LiCrSe2 (space group R-3m), (11-20) surface plane, 3.7 Å thin film
functional: r²SCAN+rVV10
total magnetic moment per atom: 0.75 μB per atom

Zr2VS4Te2 (space group Cm)
functional: GAM
total magnetic moment per atom: 0.15 μB per atom

U2Cu4As5 (space group I4/mmm), (101) surface, 11.7 Å film
functional: PBEsol
total magnetic moment per atom: 0.34 μB per atom

Co2Cu2Al (space group R-3m), (10-11) surface, 4.4 Å film
functional: PBEsol
total magnetic moment per atom: 0.50 μB per atom